Computed values

B on W's site in amorphous W2C, mean over sites; r²SCAN (remark: not checked against measurements; a learned potential made the glass; sites were chosen for an easy hop of the host's atom); energy barrier for hopping into an adjacent W vacancy 1.06 eV